DFT results

According to rev-vdW-DF2, adsorbed cyclo[CH2CH2CH2CH2CH2CH2CHCH] on η2-phase CuAl(001) with Al/Cu termination (lattice axes ordered b < c < a) has an adsorption zero-point energy difference, adsorbed minus free state of -0.04 eV, a total net Bader charge summed over the adsorbate atoms of -1.31 e, a work function change upon adsorption at one adsorbate per 1.23 nm² of -0.04 eV and a highest harmonic vibrational frequency of the adsorbate of 2961 cm-1.